Calculated properties

[DFT (PBEsol)] amorphous SiO2 with 4.1 OH per nm², band of the scissor of CH2 bonded to C and Si (one mode per cell) at the reacting site after the step O-H* + O-Si(nPr)Cl2* → (O)2Si(nPr)Cl* + HCl (earlier: Si(nPr)Cl3 binds at O-H and loses Cl as HCl), 1.5 nm² cell (remark: not checked against measurements; one small patch, and a learned potential made the glass; the product may have lower forms): per-cell infrared absorption intensity for light polarized normal to the surface = 4.1 km/mol